* orthorhombic Mn2AmCmO6 [Pmn2_1, no. 31]: r2SCAN+U plasma frequency 0.18 eV, rms Fermi velocity 0.89 ×10⁵ m/s, lowest plasma frequency 0.11 eV, highest plasma frequency 0.27 eV, resistivity times mean free path along best axis 842 ×10⁻¹⁶ Ω m², spin polarisation of current -58 %
* rhombohedral B6 Ca1 Fe12 [R-3m, no. 166]: r²SCAN energy of formation -0.14 eV per atom
* Sc2MgC [R-3m]: r²SCAN interband ε2 (0.5 eV) 54, interband ε2 (0.75 eV) 54, interband ε2 (1 eV) 31, interband ε2 (1.25 eV) 18, interband ε2 (1.5 eV) 10, interband ε2 (2 eV) 16
* tetragonal Cs2AgF4: r²SCAN unscreened plasma energy of free electrons 1.68 eV, least unscreened plasma energy over polarisations 0.10 eV, lowest plasmon 1.69 eV, interband onset 0.33 eV, width of clear window above plasmon 7.23 eV, sunlight absorbed by an opaque piece 80 %
* orthorhombic Al3 Cu1 Mn2 [Cmmm, no. 65]: r²SCAN volume 13.5 Å³ per atom
* Mg3Pt12Ga [P4/mmm]: r²SCAN states at the Fermi level 0.83 per eV per atom
* monoclinic C6H4ClCu2N5 [Cc, no. 9]: r2SCAN+rVV10 elastic constant (C46) 3.3 GPa
* Nb4VB6 [Cmmm]: r²SCAN field gradient Vzz (V) -3.88 ×10²¹ V/m², field gradient's asymmetry (V) 0.38, quadrupole coupling size (V) 4.88 MHz, highest NQR line (V) 1.03 MHz
* orthorhombic Ge1 H2 I2 S1 [Cmc2_1, no. 36]: r2SCAN+rVV10 volume 28.8 Å³ per atom
* orthorhombic O3 Te1 Zn1 [Pnma, no. 62]: r2SCAN shifted to the HSE06 gap refractive index at long wavelengths 2.01, electronic permittivity 4.02, refractive index at 589 nm 2.05, birefringence at long wavelengths 0.078, birefringence at 589 nm 0.085, Abbe number 29
* orthorhombic Ba2 Bi4 Rh3 [Fmmm, no. 69]: r2SCAN+rVV10 states at Fermi level with spin-orbit coupling 0.52 per eV per atom
* SrHgPaCl6 [P-31c]: r2SCAN+rVV10 energy above hull 136 meV/atom, cohesive energy 4.05 eV/atom, density 3.75 g/cm³, formation energy with spin-orbit coupling -2.105 eV/atom
* orthorhombic In1 Mn1 Te3 Y1 [Cmcm, no. 63]: r2SCAN+rVV10 volume 31.4 Å³ per atom
* rhombohedral Am1 Li3 S3 [R-3, no. 148]: r²SCAN nearest neighbours (Li–S) 2.44 Å, nearest neighbours (Am–S) 2.79 Å
* tetragonal Au2 Ca1 Sr2 [P4/mbm, no. 127]: r²SCAN interband ε2 (0.5 eV) 55, interband ε2 (0.75 eV) 52, interband ε2 (1 eV) 41, interband ε2 (1.25 eV) 29, interband ε2 (1.5 eV) 17, interband ε2 (2 eV) 9.1
* monoclinic O10 Os2 Pr3 [C2/m, no. 12]: r²SCAN (remark: 4f levels left out) states at Fermi level with spin-orbit coupling 0.23 per eV per atom